Calculated properties

rock-salt yttrium arsenide (Fm-3m, cubic), neutral H interstitial defect, 32 atoms per supercell
functional: PBEsol
density of states within about 0.4 eV of the Fermi energy: 0.141 states/eV per atom

Ni4La2SiGe3 (Amm2, orthorhombic)
functional: LAK
remark: doubtful
density of states within about 0.4 eV of the Fermi energy: 0.690 states/eV per atom

Na9Cd2Ag16 (Cmmm), close pair
functional: PBEsol
density of states within about 0.4 eV of the Fermi energy: 0.271 states/eV per atom

ThPt2Si2 (Immm), neutral Si-on-Pt antisite, under -1.2% of biaxial strain in the (100) plane, 25-atom cell
functional: PBEsol
density of states within about 0.4 eV of the Fermi energy: 0.428 states/eV per atom

Ge2SiC (P3m1, trigonal), Sb on the Ge site (next to 1 C), 1 of 18 replaced
functional: LAK
density of states within about 0.4 eV of the Fermi energy: 0.128 states/eV per atom

MoWTaN3 (R3, rhombohedral), Pb on the W site, +0.75% biaxial strain in the (0001) plane, 1/4 doping
functional: PBEsol
density of states within about 0.4 eV of the Fermi energy: 0.432 states/eV per atom

manganese metastannate (MnSnO3) (R3c, rhombohedral), Ge on the Sn site, 1 of 8 replaced
functional: PBEsol
remark: doubtful
density of states within about 0.4 eV of the Fermi energy: 0.093 states/eV per atom

Ga9Ta2Zr (C2/m, monoclinic)
functional: WC
density of states within about 0.4 eV of the Fermi energy: 0.218 states/eV per atom